Calculated properties

| compound | symmetry | case | method | remark | engineering tensile strain at peak stress [%] |
|---|---|---|---|---|---|
| Al₃Ni₂ | P3̄m1, No. 164 | D5₁₃, tension along [101̄0] with the transverse and shear stresses relaxed to zero | RPBE | not checked against measurements | 17.5 |